Simulation summary

- initially clean monoclinic ZrO<sub>2</sub>(-111) with 5.3 HBr per nm² adsorbed, 1.33 nm² surface cell: HSE06//r2SCAN+rVV10 (remark: a rebuilt layer, which a real surface needn't reach) change in the vacuum level from the unmodified surface, with potentials aligned deep in the slab 1.25 eV
- initially bare MgO(100), after adsorbing 5.7 HBr per nm², 1.41 nm² cell: RPBE//r2SCAN+rVV10 (remark: a rebuilt layer, which a real surface needn't reach) change in the vacuum level from the unmodified surface, with potentials aligned deep in the slab 2.69 eV